Within PBEsol, neutral V_Si in ThFe2Si2 (space group I4/mmm) (simulation box of 25 atoms) is found to have a mean density of states in a window of roughly ±0.4 eV centred on EF of 0.809 states/eV per atom, a spin polarization near the Fermi level of -13.56 %, a total magnetization of the cell of 3.709 μ_B and a largest local magnetic moment (spin contribution) of 1.089 μ_B.
Within HSE06, Ba5Au2Ga (space group Fmmm) is found to have a mean density of states in a window of roughly ±0.4 eV centred on EF of 0.836 states/eV per atom.
ScVO3 (space group R-3) was studied in r2SCAN, where its ΔEf equals -3.2 eV/atom.
Within HSE06, a thin film exposing the (101) face of Mn3N2 (~11 Å thick, outermost Mn replaced by Cd) (remark: doubtful) is found to have a vacuum work function of 3.9 eV.
A neutral Zr-on-Sb antisite (next to 3 Ti and 3 Zr) in ZrTi3Sb2P2 (space group P3m1) (32-atom cell) was studied in LAK, where its mean density of states in a window of roughly ±0.4 eV centred on EF equals 0.547 states/eV per atom.
Within r2SCAN, SrCaMgP2 (space group Cmc21) is found to have a hole conductivity effective mass (directional harmonic mean) of 0.515 mₑ, a Voigt–Reuss–Hill shear modulus of 33.50 GPa, a VRH-averaged elastic modulus E of 81.87 GPa, a ν (Hill average) of 0.222, a polycrystalline longitudinal sound velocity of 5.736 km s⁻¹ and a transverse sound velocity vt of the polycrystalline aggregate of 3.429 km s⁻¹.
Within LDA, In_Cd (site 2 of 3) in ZnCdTe2 (space group P3m1) (x_In = 11.1%) (remark: doubtful: the moment doesn't fit the electron count, so bands are partly filled on this k-mesh) is found to have a theoretical largest eigenvalue gap in the neighborhood of the Fermi level of 0.368 eV and a theoretical HOMO-LUMO energy gap ΔEHL of 0.000 eV.
Within r2SCAN+rVV10, Mn4Co3Ni (100) (space group I4/mmm) (8.0 Å thick film) is found to have a mean density of states in a window of roughly ±0.2 eV centred on EF of 0.485 states/eV per atom, a spin polarization near the Fermi level of 7.40 % and a largest local magnetic moment (spin contribution) of 3.760 μ_B.
Within r2SCAN, neutral Sc_Ga in Y2ScGaN4 (space group C2/m) (simulation box of 32 atoms) is found to have a mean radial shift ⟨Δr⟩ of the defect's first neighbours (negative if inward) of 0.008 Å and a greatest distance moved by any host atom of 0.182 Å.
Within PBEsol, Sb_Sn (8-fold site) in La2Rh4AgSn3 (space group C222) (1 out of 9) is found to have a substitution energy of -0.2 eV.
Within r2SCAN, La2Pd6Sn (10-11) (space group P-3m1) (15.4 Å thick film) is found to have a mean density of states in a window of roughly ±0.2 eV centred on EF of 0.541 states/eV per atom.
A 2D sheet of TiSnS3Se (space group Cm) (1L) was studied in GAM (remark: doubtful: it includes the strain energy of another functional's geometry), where its ΔEf equals -0.4 eV/atom.
Zr4GaCo (space group I422) was studied in PBEsol, where its elastic Debye temperature θD equals 255.6 K.
Sc_Ti in Ag2CuTiS4 (space group I-42m) (1 out of 4) was studied in LDA (remark: doubtful: it includes the strain energy of another functional's geometry), where its substitution energy equals 0.0 eV.
Within PBEsol, a neutral O interstitial in HfTiGe (space group P4/nmm) (24-atom cell, from the pure elements) is found to have an E_f of -4.5 eV.
CsAgBiCl6 (100) (space group C2) (3.6 Å thick film) was studied in PBEsol, where its surface energy per unit area equals 0.2 J m⁻².
A neutral As vacancy in Y4AsSe3 (space group Pm-3m) (32-atom cell) was studied in r2SCAN, where its mean density of states in a window of roughly ±0.4 eV centred on EF equals 0.478 states/eV per atom.
Within PBEsol, Ca2YAu2AgIn3 (010) (space group Amm2) (6.8 Å thick film) is found to have a mean density of states in a window of roughly ±0.2 eV centred on EF of 0.793 states/eV per atom.
Within HSE06, CsInBr3 (010) (space group P-1) (15.0 Å thick film) is found to have a theoretical band gap of 3.7 eV.
FeCuO (space group P4/nmm) was studied in rVV10 (remark: not the ground state), where its lowest zone-center optical phonon frequency (negative if imaginary) equals -163.4 cm-1.
Rb2Al2As2O (space group P-1) was studied in PBEsol, where its cell volume per atom equals 24 Å³/atom.
Within MACE-MPA-0 (machine-learned potential), Zr2VFe3 (10-10) (space group P6_3/mmc) (4.3 Å thick film) is found to have a surface energy per unit area of 2.2 J m⁻².
Within PBEsol, F substituting for O (next to 3 Ir) in TiIr3O8 (space group R-3) (1 in 16) is found to have a substitution energy of 0.5 eV.
Within r2SCAN, HfNb2Ga2 (100) (space group P4/mbm) (10.5 Å thick film) is found to have a mean density of states in a window of roughly ±0.2 eV centred on EF of 0.930 states/eV per atom.
Neutral V_Hf (next to 2 Hf, 4 In and 8 Zn) in Hf2Zn3In (space group Fmmm) (36-site supercell, all Δμ = 0 relative to the elemental phases) was studied in HSE06 (remark: doubtful: it includes the strain energy of another functional's geometry), where its E_f equals 2.0 eV.
MgAg5Zn (space group P4/mmm) was studied in SCAN, where its mean density of states in a window of roughly ±0.4 eV centred on EF equals 0.298 states/eV per atom.
Within HSE06, Cd_Zn in TiZnIn2 (space group P4/mmm) (1 out of 8) is found to have a mean density of states in a window of roughly ±0.4 eV centred on EF of 0.289 states/eV per atom.
Within r2SCAN+D3(BJ)-ATM, Ag2SiAs2 (space group I-42d) is found to have an average electron effective mass of 0.22 mₑ.
Pt3Au2 (space group R-3m) was studied in PET-OMat-S (machine-learned potential), where its cell volume per atom equals 16 Å³/atom.
CuAg (space group Pmma) was studied in HSE06, where its mean density of states in a window of roughly ±0.4 eV centred on EF equals 0.239 states/eV per atom.
A neutral La vacancy (site 1 of 2) in La8Sb5Te (space group I-4) (28-atom cell, from the pure elements) was studied in HSE06 (remark: doubtful: it includes the strain energy of another functional's geometry), where its E_f equals 1.7 eV.
Within PBEsol, neutral Ti_Au in Ti3AuN2 (space group P6_3/mmc) (48-site supercell, all Δμ = 0 relative to the elemental phases) is found to have an E_f of 0.2 eV.